Calculated properties

magnesium cadmium selenide (Mg$_{3}$CdSe$_{4}$) [R$\bar{3}$m], lattice parameters set to Mg$_{3}$ZnSe$_{4}$ values by DFT (PBEsol) → static permittivity 17.4
hafnium titanium oxide (HfTi$_{3}$O$_{8}$) [Pm] by DFT (PBEsol) → static permittivity 12.8